Computed values

Task: estimate the rev-vdW-DF2 result for Mo((CH3)3CN)Cl adsorbed on Mo(110).
Answer: shortest bond from adsorbate Mo to surface Mo 2.42 Å, shortest bond from adsorbate N to surface Mo 2.14 Å, shortest bond from adsorbate Cl to surface Mo 2.57 Å, longest C-C bond length within the adsorbate 1.54 Å, Mo-C bond length within the adsorbate 2.66 Å and Mo-N bond length within the adsorbate 2.14 Å

Q: What does rev-vdW-DF2 give for Mo(N(CH3)2)3(NH3) adsorbed on Mo/N-terminated β-Mo2N(001)?
A: The shortest bond from adsorbate Mo to surface Mo is 2.46 Å, the shortest bond from adsorbate N to surface Mo is 2.18 Å, the longest Mo-N bond length within the adsorbate is 2.32 Å and the longest C-N bond length within the adsorbate is 1.47 Å.